Computed values

According to DFT-r2SCAN, CsCl-type RuTi (under uniaxial strain of -1.5% in the [111] direction) has an a of 3.065 Å, a crystal density of 8.593 g/cc, a mean NN distance of 2.619 Å, a shortest Ru nearest-neighbour distance of 2.619 Å, a distance from Ru to its farthest first-shell neighbor of 2.666 Å and a mean transverse strain ε_trans of 0.496 %. When unstrained RuTi (B2, Pm-3m) is measured, a = 3.067 Å.